Calculated properties

WSi₂ (C11b), (112)[11̄0] symmetric tilt GB, Ru on W site, area per solute atom of 0.82 nm² by r²SCAN (remark: not checked against measurements) => solute binding energy at the most stable site relative to a substitutional site in bulk WSi₂, negative if bound -0.47 eV